Q: What does r²SCAN give for an In atom (bonded to 5 O; 2.89 Å from the defect) at an O vacancy (charge +2; the missing O was bonded to 2 In, 1 Ga and 1 Zn; nearest metals In at 2.3 Å, Zn at 2.3 Å, In at 2.9 Å, Ga at 2.9 Å and Ga at 3.4 Å) in amorphous indium gallium zinc oxide with an atomic ratio of In:Ga:Zn = 2:3:1 (remark: not checked against measurements; a learned potential made the glass; without the cell's charged background, about 0.2 eV higher per unit of positive charge; with the core hole its sign may differ)?
A: The initial-state In 1s core-level binding energy shift relative to the In average in the defect-free film is 0.29 eV and the In 1s binding energy shift without final-state effects, relative to the same atom in the absence of the defect is 0.06 eV.

Task: estimate the HSE06 on r2SCAN+rVV10 geometries result for polar o-ZrO₂ with 6.25% of the cations replaced by La and 1.56% of the O sites left vacant as compensation ((001) film at -2% biaxial strain, one quasi-random Zr30La2O63 cell, uniform polarization reversal with oxygen crossing the cation planes, through Pbcm).
Answer: calculated bandgap energy (at the transition state) 4.85 eV

Q: What does DD-PBE0 on HSE06 geometries give for a defect pair of an oxygen interstitial and an oxygen interstitial in polar orthorhombic hafnia [Pca2₁] (charge -1, spin 1/2, about C1 symmetry, nucleus: O with 1 O at 2.01 Å and 3 Hf at 2.05 to 2.47 Å, part of the defect and with the most spin) (remark: this charge is never the stable one; the electron may be partly the host's own)?
A: The ¹⁷O isotropic hyperfine coupling constant is -58.8 MHz, the axial component of the ¹⁷O hyperfine tensor, (A∥ − A_iso)/2 is -89.1 MHz, the C_Q(¹⁷O) is -8.05 MHz and the net spin within the atom's Voronoi cell is 0.541 electrons.

Q: What does HSE06 give for C on Si's site near the interface of nitrided SiO2 on the polar faces of 4H-SiC (1.1 Å into the 4H-SiC from interface 2, the C face, (000-1), of 4H-SiC against nitrided SiO2, at a site bonded to 2 C + 2 N) (remark: one site in one model; one charge is only metastable; this method missed its lab check; includes rebonding)?
A: The ε_vert(-3 → -2) − E_VBM of 4H-SiC is 2.97 eV, the structural relaxation energy after vertical charging, q = -3 to q = -2 is 1.16 eV and the total mass-weighted displacement, -2/-3 is 4.7 amu^½ Å.

Task: estimate the HSE06 result for iridium substituting for gallium in β-gallium(III) oxide (charge +1, spin 1/2, on the Ga site with 6 O at a mean 2.00 Å, about Cs symmetry, nucleus: Ir with 6 O at 1.95 to 2.04 Å, part of the defect and with the most spin) (remark: transition-metal guests' couplings missed their lab check; the orbital term is left out, and may be large; the isotropic part lacks core polarization; in a test radical the isotropic part was over 25% off the all-electron value).
Answer: anisotropic ¹⁹³Ir hyperfine constant b (A∥ = a + 2b) -21.7 MHz

Task: estimate the DD-PBE0 on HSE06 geometries result for Ga on Hf's site next to N on O's site in HfZrO4 [Pc] (polar orthorhombic phase, Hf and Zr in alternate (001) planes, charge -1, spin 1/2, on the O site with 2 Hf and 1 Zr at a mean 2.11 Å, about C1 symmetry, nucleus: O with 1 Hf at 2.03 Å and 2 Zr at 2.03 to 2.13 Å, 2.91 Å from the atom with the most spin) (remark: this charge is never the stable one).
Answer: ¹⁷O isotropic hyperfine coupling constant -6.60 MHz, axial component of the ¹⁷O hyperfine tensor, (A∥ − A_iso)/2 -2.85 MHz, C_Q(¹⁷O) -0.94 MHz and net spin within the atom's Voronoi cell 0.017 electrons

Task: estimate the r2SCAN+rVV10//rev-vdW-DF2 result for the elementary step CCHCHC* + * → CHCHC* + C* on Pt(111) (remark: not checked against measurements).
Answer: ΔE_rxn (species adsorbed separately) 0.31 eV

Q: What does TASK on r2SCAN geometries give for cubic SrTiO₃ (Pm-3m) with Cl at 1.23% of the O positions and a dopant density of 6.2 × 10²⁰ /cm³ (periodic array of neutral dopants, at the undoped r2SCAN lattice, no spin-orbit coupling) (remark: not checked against measurements; forms that distort the whole host were lower)?
A: The doped-to-undoped band velocity ratio at the Fermi surface, corrected for supercell band folding is 1, the unfolded-band spectral weight at k_F is 96 %, the fraction of the band's weight on chlorine at the Fermi surface is 0.1 % and the projected weight of the undoped band on the atom to be replaced, at the Fermi surface is 0.0 %.

Q: What does harmonic transition-state theory on RPBE//rev-vdW-DF2 give for the reaction MoBr4* + B* → MoBr3* + BBr* on Mo(110) precovered with 23.2 B per nm² (1.12 nm² cell) (remark: the path may rise further; only an estimate, as no saddle converged; may be too fast, as any rise to the separated fragments isn't counted)?
A: The log₁₀(k_1/s⁻¹), forward step, per site with θ = 1 for each adsorbed reactant, T = 200 °C is 4.4, the log₁₀(k_1/s⁻¹), forward step, per site with θ = 1 for each adsorbed reactant, T = 300 °C is 5.8 and the log₁₀(k_1/s⁻¹), forward step, per site with θ = 1 for each adsorbed reactant, T = 400 °C is 6.7.

Task: estimate the rev-vdW-DF2 result for Ir(C2H4)2(acac) adsorbed on Ir(211) precovered with 7.7 CO per nm² (1.82 nm² cell, acac: acetylacetonate) (remark: this method missed its lab check on clean surfaces; it may split as it lands).
Answer: change in adsorption energy relative to the clean surface (positive = weaker binding) 2.27 eV

Q: What does r2SCAN+rVV10//rev-vdW-DF2 give for the reaction HF* → F* + H* on Ru/Si-terminated CsCl-type RuSi(110) precovered with 14.4 F per nm² (0.97 nm² cell) (remark: the same calculation in rev-vdW-DF2 missed its lab check on clean surfaces' barriers; the surface itself rearranges; the layer rearranges into a lower form than its reference; an adsorbed state may be short-lived; the layer has a lower arrangement that the search missed; counts from the reactant's rearranged layer; the search may have missed a lower arrangement of the layer; may include a further rebuilding of the surface; the layer is metastable)?
A: The activation energy from the adsorbed reactant is 1.56 eV.

Q: What does LAK on r2SCAN geometries give for an O atom (bonded to 1 In and 3 Zn; 3.30 Å from the defect) at an O vacancy with one H 2.9 Å away (charge -1; as H on metal; the missing O was bonded to 1 In and 3 Zn; the metals nearest to the vacant site are Zn at 1.5 Å, Zn at 1.6 Å, Zn at 1.9 Å, In at 2.7 Å and In at 2.9 Å) in amorphous In-Zn oxide (In:Zn = 1:2) (remark: such values missed their lab check; a learned potential made the glass; metals trap two of the electrons, and in HSE06 such forms are almost never as stable as charge +1)?
A: The oxygen-17 quadrupolar coupling C_Q is -1.79 MHz.

Q: What does HSE06 on r2SCAN geometries give for an O atom (bonded to 1 Ga and 3 Zn; 3.15 Å from the defect) at interstitial H (charge +1; as a hydroxyl; nearest metals Zn at 2.3 Å, Zn at 2.4 Å, Zn at 2.4 Å, Ga at 2.6 Å and Zn at 3.1 Å) in amorphous GaZnO_x (Ga/Zn = 1/5) (remark: such values missed their lab check; a learned potential made the glass; includes a lasting rearrangement of the glass)?
A: The oxygen-17 quadrupolar coupling C_Q is 3.75 MHz.

Q: What does LAK on r2SCAN geometries give for an O atom (bonded to 4 Zn; 2.67 Å from the defect) at interstitial H (charge -1; as H on metal; nearest metals Ga at 1.5 Å, Zn at 2.1 Å, Ga at 2.7 Å, Zn at 2.9 Å and Ga at 3.1 Å) in amorphous GaZnO_x (Ga/Zn = 1/1) (remark: such values missed their lab check; a learned potential made the glass; usually not the lowest form at this charge)?
A: The oxygen-17 quadrupolar coupling C_Q is 3.10 MHz.

Q: What does rev-vdW-DF2 on r2SCAN+rVV10 geometries give for the reaction Ge-Se + H2O → Ge-OH + H-Se of one molecule with one Ge-Se bond in glassy GeSe₂ (at one 2.4 Å bond picked for a low product, with the attacked Ge bonded to 4 Se, and the leaving Se to 1 Se and 1 Ge at an angle of 108° to the bond) (remark: not checked against measurements; a learned potential made the glass)?
A: The energy of the unreacted molecule adjacent to the bond vs. the isolated molecule and guest-free glass is -0.21 eV.

Task: estimate the r2SCAN+rVV10 result for trisilylamine (TSA) on the bare GaAs(110) surface (coverage 0.74 per nm², intact) (remark: this method missed its lab check).
Answer: adsorption energy E_ads (negative = exothermic) -0.80 eV